formula & symmetry & case & method & result \\
\hline
CaRhN & P4/mmm & - & rev-vdW-DF2 & energy of formation -0.74 eV/atom \\
orthorhombic Cs1 Cu1 Se1 & Cmcm, orthorhombic & - & PBEsol+U & mean electron mass 0.36 m_e \\
Ta3W2Nb & Cmm2 & - & r2SCAN+rVV10 & density of states within about 0.2 eV of the Fermi level 0.930 states/eV per atom \\
cubic Mg4 Se3 Te1 & P4̄3m, cubic & - & PBEsol & longitudinal speed of sound in a polycrystal 4.297 km/s; transverse speed of sound in a polycrystal 2.029 km/s; elastic Debye temperature 224.3 K \\
cubic Lu3 Mg1 O1 & Pm3̄m, cubic & biaxially strained by +2% in the (111) plane & r2SCAN & volume 21.2 Å³/atom \\
cubic Al1 As1 O4 & F4̄3m, cubic & - & BLYP & calculated band gap 3.64 eV \\
tetragonal Ba1 Ge2 La1 Ru2 & P4mm, tetragonal & - & HSE06 & calculated band gap 0.00 eV \\
hexagonal Si1 Ta1 Zr1 & P6̄2m, hexagonal & - & r2SCAN & density 9.282 g/cm³; mean distance to the nearest neighbour 2.689 Å; lattice constant a 7.041 Å; lattice constant c 3.753 Å; mean distance from the Ta site to its 4 nearest neighbours 2.631 Å \\